Simulation summary

crystal	space group	theory	result
Li2TlLaBr6	R3	r2SCAN shifted to the HSE06 gap + spin-orbit coupling	index of refraction at 589 nm for light polarized perpendicular to the c-axis 1.96; refractive index at 589 nm for light polarized along c 1.92
tetragonal Sr2PtAuN	P4/mmm, No. 123	r2SCAN meta-GGA	electron occupation of the 5d subshell per platinum atom 8.6; occupied Pt 5d band center relative to the Fermi level -4.06 eV; electron occupation of the 5d subshell per gold atom 9.9; occupied Au 5d band center relative to the Fermi level -4.68 eV; electron occupation of the 2p subshell per nitrogen atom 4.4; occupied N 2p band center relative to the Fermi level -4.71 eV